DFT results

formula	system	functional	remark	¹⁷O quadrupolar coupling constant C_Q [MHz]
amorphous InGaZnO4 (cooled at 3 K/ps)	O atom (bonded to 2 In and 2 Zn at 1.98 to 2.29 Å), defect-free, quenched sample 8	r²SCAN with semicore states	such values missed their lab check; a learned potential made the glass	1.70